First-principles data

(311) tetragonal Ir5NiSc2B2 surface (P4/mbm), spin-restricted
functional: r²SCAN
surface energy: 2.28 J/m²

(3-1-21) rhombohedral Ag24S8BrF7 surface (R3)
functional: r²SCAN
remark: perhaps lowered by a distortion
surface energy: 0.30 J/m²

(001) orthorhombic perovskite strontium zirconate surface (Pnma)
functional: r²SCAN
surface energy: 1.31 J/m²

(201) orthorhombic RuMgGe surface (Pnma)
functional: r2SCAN+rVV10
surface energy: 1.63 J/m²

(001) monoclinic Ni8Si2P surface (C2/m), spin-restricted
functional: r²SCAN
surface energy: 2.18 J/m²

(11-21) trigonal Zr2O surface (P312)
functional: GGA-PBEsol
surface energy: 1.87 J/m²

(110) L12 In3Y surface
functional: r²SCAN
surface energy: 0.85 J/m²

Cr3Ir (Pm-3n), (211) surface
functional: r²SCAN
surface energy: 2.35 J/m²

monoclinic SO3 (sulfur trioxide) (P21/c), (101)-oriented surface
functional: r2SCAN+rVV10
surface energy: 0.13 J/m²

hexagonal LiZnSb (lithium zinc antimonide) (P63mc), (0001)-oriented surface
functional: r2SCAN+rVV10
surface energy: 0.55 J/m²

(101) monoclinic Cd11PtC12N24 surface (C2/m)
functional: r²SCAN
surface energy: 0.36 J/m²

(100) orthorhombic CuNa2Sb surface (Cmcm)
functional: r2SCAN+rVV10
surface energy: 0.42 J/m²